Computed values

We ran DFT-PBE on a film with its surfaces parallel to the (101̄0) planes of Au1 Pd1 Sn2 (about 15 Å thick, with bismuth in place of the outermost tin) (remark: doubtful) and found that its N(E) within ~0.2 eV of E_F is 0.511 states/eV per atom. We ran DFT (LDA) on N6 Ti1 Zr5 in P6̄m2, hexagonal and found that its N(E) within ~0.4 eV of E_F is 0.285 states/eV per atom. When Fe1 Mn1 Ni6 in P4/mmm, tetragonal is calculated with DFT-PBEsol, the V/N is 10.7 Å3/atom. We ran DFT-r2SCAN on a 2D sheet of Cr1 Si1 Te3 in R3̄, rhombohedral (2 ML) and found that its total magnetic moment per atom is 0.60 μB per atom. We ran r2SCAN+D3(BJ) on the (11-20) surface of In2Ga3As5 in R3m (6.2 Å film) and found that its computed E_g^dir is 0.852 eV. Experiment gives Ga0.6In0.4As (alloy, F-43m) a band gap of 0.9 eV (polycrystal, direct, n-type, extrapolated to 0 K, optical absorption). When Ge1 Si1 in Cm, monoclinic is calculated with DFT-PBEsol, the d_min (non-H atoms only) is 2.352 angstrom. When Cl substituting for S (site 1 of 2) in Pt4S2Se3Te3 in P3m1 (16.7% Cl) is calculated with PBE+D3(BJ), the N(E) within ~0.4 eV of E_F is 0.357 states/eV per atom. When Cs1 H6 K1 Mn1 (110) in F4̄3m, cubic (9.0 Å thick layer) is calculated with DFT-PBE (remark: doubtful: it includes the strain energy of another functional's geometry), the surface energy γ is 0.16 J m-2. We ran r2SCAN+rVV10 on a 2D sheet of orthorhombic WTe₂ (2 ML) and found that its N(E) within ~0.2 eV of E_F is 0.139 states/eV per atom. We ran LAK on a 2D sheet of Br3 In1 in C2/m, monoclinic (2 ML) and found that its conduction band minimum below the vacuum level is 3.99 eV. We ran r2SCAN+rVV10 on a 2D sheet of Bi2 Ge1 S2 Te2 in R3m, rhombohedral (1L) (remark: doubtful) and found that its ionisation energy is 5.43 eV. We ran DFT (LDA) on O6 Sr2 Ti1 Zr1 in I4/m, tetragonal and found that its computed E_g^dir is 2.600 eV. We ran DFT-PBEsol on the (110) surface of RhTaO4 in I41md (4.7 Å film) and found that its surface energy γ is 1.27 J m-2. We ran DFT-r2SCAN on the (11-20) surface of MgZnO2 in P3m1 (4.9 Å film) and found that its surface energy γ is 1.39 J m-2. We ran PBE0@PBE on a (10-10) film of BN (about 9 Å thick) and found that its conduction band minimum below the vacuum level is 1.64 eV. We ran PET-OMat-S (machine-learned potential) on Se substituting for As in Sr2AsF in P4/mmm (under -3% of biaxial strain in the (001) plane (on the ordered crystal's own axes), 1 in 8) and found that its energy of substitution is -0.84 eV. When substitutional tungsten on the molybdenum site (WMo) (site 1 of 3) in C1 Mo3 N3 Ti1 in P3m1, trigonal (16.7% W doping) is calculated with DFT-r2SCAN, the unit-cell edge length a is 2.876 angstrom, the unit cell dimension c is 11.34 angstrom, the mean dopant–neighbour distance over the 6 closest atoms is 2.124 angstrom and the per-atom volume change ΔV/V_0 is 0.301 %. When the (110) surface of rock-salt ZrN in Fm-3m (11.2 Å film) is calculated with DFT-PBEsol, the ⟨d_NN⟩ is 2.208 angstrom, the geometric slab thickness excluding atomic radii is 9.488 angstrom and the minimum distance between any two atoms is 2.153 angstrom. We ran PBE+D3(BJ) on neutral interstitial gallium (Gaᵢ) in Ga3 In1 S1 Se3 in P3m1, trigonal (periodic cell with 32 atoms) and found that its maximum atomic displacement in the host lattice is 0.353 angstrom. When substitutional copper on the nickel site (CuNi) (next to 8 Ni and 4 Pt) in Ni3 Pt1 in Cmmm, orthorhombic (16.7% Cu doping) is calculated with revTPSS, the N(E) within ~0.4 eV of E_F is 1.257 states/eV per atom, the spin polarisation near the Fermi level is -49.77 % and the largest atomic spin magnetic moment is 0.736 Bohr magnetons. We ran DFT-PBE on Si3GeO8 in C2 and found that its mass per unit volume is 2.566 g/cm³, its ⟨d_NN⟩ is 1.639 angstrom, its unit-cell edge length a is 7.206 angstrom, its b lattice parameter is 7.203 angstrom, its unit cell dimension c is 7.106 angstrom and its conventional-cell β is 90.29 °. We ran DFT-r2SCAN on a neutral vacancy on the indium sublattice (VIn) in In1 N4 Sc2 Y1 in I4̄m2, tetragonal (40-atom supercell at -0.75% (001) epitaxial strain) (remark: doubtful: the moment doesn't fit the electron count, so bands are partly filled on this k-mesh) and found that its net spin magnetic moment per cell is 1.766 Bohr magnetons and its largest atomic spin magnetic moment is 0.229 Bohr magnetons. We ran DFT-HSE06 on InGaAlAs3 in P3m1 and found that its computed E_g^dir is 0.827 eV. We ran rVV10 on a 2D sheet of CdCl2-type CoCl₂ (4 ML) and found that its cleavage energy is 0.29 J m-2. When Bi1 Li2 Mg1 in P4/mmm, tetragonal is calculated with DFT-r2SCAN, the unit-cell edge length a is 4.354 angstrom and the unit cell dimension c is 4.408 angstrom. We ran HSE06@PBE on a 2D sheet of In2 S1 Se1 in R3m, rhombohedral (2 ML) (remark: doubtful) and found that its ionisation energy is 6.46 eV. We ran DFT-PBEsol on Ce3HfO8 in Pm-3m and found that its static relative permittivity is 34.9. When Mo1 Si8 Ta2 W1 (010) in Cmm2, orthorhombic (8.0 Å thick layer) is calculated with DFT-PBEsol, the surface energy γ is 2.40 J m-2. When a neutral vacancy on the sulfur sublattice (VS) in Mn1 S1 in R3̄m, rhombohedral (Mn-rich limit, 28-atom supercell) is calculated with DFT-PBE (remark: doubtful: it includes the strain energy of another functional's geometry), the E_f is 1.48 eV. We ran PBE+D4 on the (010) surface of BiSbO4 in Cmmm (14.9 Å film) (remark: doubtful: it includes the strain energy of another functional's geometry) and found that its surface energy γ is 0.53 J m-2. When Al1 Ga2 Li3 S3 Se3 (010) in Cm, monoclinic (5.5 Å thick layer) is calculated with DFT-r2SCAN, the ⟨d_NN⟩ is 2.354 angstrom, the geometric slab thickness excluding atomic radii is 3.962 angstrom and the minimum distance between any two atoms is 2.217 angstrom. When substitutional aluminum on the silicon site (AlSi) in beta-Si₃N₄ (sublattice concentration 1/12) is calculated with PW91 (remark: doubtful), the net spin magnetic moment per cell is 0.356 Bohr magnetons and the largest atomic spin magnetic moment is 0.112 Bohr magnetons.